Computed values

At the DLPNO-CCSD(T)/CBS//B3LYP-D4 plus ωB97M-V/SMD solvation level, the aqueous reaction CH3C(O)OOH + Si(GeH3)(OSiH3)3 → CH3COOH + Si(OGeH3)(OSiH3)3 (undissociated molecules at 1 mol/L in pure water, no explicit solvent) (remark: checked against only a few measurements) shows a reaction Gibbs energy Δ_rG at 25 °C of -481.5 kJ mol⁻¹.